Computed values

Compound	System	Method	Remark	Result
bare Ru(0001)	HfCl4 adsorbed on a full inhibitor layer of acetic acid (bound by AcOH → C2H3O2* + ½ H2; 7.6 per nm²), 1.57 nm² cell, gas at 10 Pa	transition-state theory on optB88-vdW//r2SCAN+rVV10	not checked against measurements; with estimated vibrations	log10(equilibrium coverage) of the molecularly adsorbed species at 250 °C, as a fraction of sites and with reactions neglected -8.9
gas-phase dissociation HfMeCl3⁺ → HfCl3 + CH3⁺	-	ωB97M-V//ωB97X-D3(BJ)	not checked against measurements	ΔE_diss(0 K) 3.32 eV
amorphous InGaZnO4	In atom (neighbours O at 2.11, 2.12, 2.20 and 2.24 Å; H at 1.78 Å; nearest metal Zn at 3.01 Å; 1.78 Å from the defect) at an O vacancy holding one H (charge -1; as H on metal; the missing O was bonded to 2 In and 1 Zn; nearest metals In at 2.0 Å, In at 2.1 Å, Zn at 2.4 Å, Ga at 2.8 Å and Ga at 2.9 Å)	LAK ΔSCF on r2SCAN geometries	not checked against measurements; a learned potential made the glass; metals trap two of the electrons, and in HSE06 such forms are almost never as stable as charge +1; without the cell's charged background, about 0.2 eV higher per unit of positive charge	In 3d core-level shift (CLS) from the mean In binding energy in the pristine film 0.20 eV
amorphous 2:2:1 indium-gallium-zinc oxide	O atom (bonded to 2 In and 1 Zn at 1.92 to 2.08 Å), pristine structure from quench run 4	LAK on r2SCAN geometries	such values missed their lab check; a learned potential made the glass	¹⁷O C_Q 4.25 MHz